Simulation summary

Sr3Sc2O6 (space group I4/mmm) by WC → hole effective mass (harmonic mean over directions) 1.246 mₑ
cubic RbLi3Ta4O12 (space group Im-3) by GGA-PBEsol (remark: doubtful) → hole effective mass (harmonic mean over directions) 2.579 mₑ
HgTl2PbBr4 (space group C2/m), -1.5% biaxial strain in the (100) plane, other dimensions held by WC → hole effective mass (harmonic mean over directions) 0.437 mₑ
monoclinic PbTiAs2O8 (space group C2/m), +3% biaxial strain in the (010) plane by GGA-PBEsol (remark: doubtful) → hole effective mass (harmonic mean over directions) 2.223 mₑ